Computed values

Calculations on Ag2TcF7 [No. 15] with r2SCAN yield an enthalpy of formation of -1.89 eV per atom.